Simulation summary

A metal with a share of the trapped electrons at an O vacancy (charge 0) in amorphous mixed oxide of indium, gallium and zinc in the atomic proportions 2:3:1 was studied in HSE06 on r2SCAN geometries (remark: such values missed their lab check, which had only other elements; a learned potential made the glass; some sites may ionize in a larger cell; some sites include a lasting rearrangement of the glass), where its mean magnitude of the ¹¹⁵In quadrupolar coupling constant C_Q over the 5 sites coordinated by 5 O equals 220 MHz.